{"compound": "N_O in a-InGaZnO4", "system": "at an O site originally bonded to Zn at 1.97 Å, In at 2.06 Å, In at 2.20 Å, In at 2.21 Å", "method": "HISS", "remark": "a learned potential made the glass; not checked against measurements, and a related check on crystals missed; one site in one model", "ΔE for filling V_O with ½N2 (q = 0 → -1, E_F = E_CBM, negative if favorable) [eV]": -0.02, "ΔE for filling V_O with ½N2 (q = +2 → -1, E_F = E_CBM, negative if favorable) [eV]": -1.60}